Calculated properties

4H-SiC, P–F complex (PC–FC), 4H polytype, charge +1, spin 1/2, on the quasi-cubic site of C and the quasi-cubic site of C, about C1 symmetry, nucleus: Si with 3 C at 1.86 to 1.88 Å, with the most spin by DFT-HSE06 (remark: the isotropic part lacks core polarization) -> isotropic hyperfine constant a(²⁹Si) -384 MHz, axial component b of the ²⁹Si hyperfine tensor (A∥ = a + 2b) -55.0 MHz
diamond cubic Si (Fd-3m), B on Si's site next to interstitial Ni, charge 0, spin 1/2, about Cs symmetry, nucleus: Si with 4 Si at 2.36 to 2.40 Å and 1 Ni at 2.77 Å, 2.77 Å from the atom with the most spin by PBEsol on HSE06 geometries (remark: another electronic state than HSE06's; the isotropic part lacks core polarization) -> isotropic hyperfine constant a(²⁹Si) -0.53 MHz, axial component b of the ²⁹Si hyperfine tensor (A∥ = a + 2b) 0.65 MHz